{"compound": "Ag8InAl7S16", "space_group": "I-4", "method": "r²SCAN", "magnetization M [Bohr magnetons per atom]": 0.0}
{"compound": "SrTl2Te2", "space_group": "R-3m, #166", "method": "r2SCAN+rVV10", "calculated band-gap energy [eV]": 1.3}
{"compound": "Hf3UN4", "space_group": "R-3m, #166", "system": "(01-18) surface", "method": "r²SCAN", "work function [eV]": 2.2}
{"compound": "AgAs2", "space_group": "C2/c, #15", "method": "r²SCAN", "magnetization M [Bohr magnetons per atom]": 0.0}